First-principles data

Crystal; Symmetry; System; Theory; Remark; Result
C4 Ti2 V1 Zr1; C2/m; (001) in-plane biaxial strain of -1.2%; DFT (PBEsol); doubtful: the average over energy may be far from the value at the Fermi level itself, and can even change the other way; density of electronic states g(E) within roughly 0.2 eV on either side of the Fermi level 0.280 states/eV per atom
He; Im-3m; at 1.5 GPa; rVV10; doubtful: two programs disagree under rVV10; V/N 10.5 Å^3/atom
Ba1 Hf2 O6 Sn1; Fm-3m; -; HSE06 hybrid DFT; -; electron effective mass m* 0.36 m₀
C8H10BrNO; P-1; -; evGW@r²SCAN; -; theoretical minimum direct band gap 6.332 eV
Ga2 Ge1 Mn5; I-4m2; -; HSE06 hybrid DFT; not the ground state; V/N 16.5 Å^3/atom
Al5 Co2 Ir2 Ni1; P-1; P-1 configuration; HSE06 hybrid DFT; doubtful: it includes the strain energy of another functional's geometry; formation energy per atom -0.77 eV per atom
Al1 Au3 Ni1 Pd3; Ama2; -; SevenNet-0 (machine-learned potential); doubtful: it relaxed to a cell whose proportions differ from the given one's by over 8%; formation energy per atom -0.32 eV per atom
Al1 In2 Se2 Te1; Cm; (001) in-plane biaxial strain of -2%; HSE06+D3; -; theoretical energy gap 1.97 eV
Au1 K1 Se1; Cmcm; -; HSE06 hybrid DFT; -; formation energy per atom -0.83 eV per atom
Cd1 F6 Si1; R-3; -; WC; -; "isotropic shear modulus μ (Hill approximation) 19.03 GPa; Hill Young's modulus EH 45.67 GPa; C11 53.41 GPa; C12 0.76 GPa; C13 15.64 GPa"
Sc2S2Se; R-3m; -; HSE06+D3(BJ); -; formation energy per atom -2.13 eV per atom
ordered Zr1.5Ti1.5CN2; Pmm2; -; HSE06 hybrid DFT; -; theoretical energy gap 0.00 eV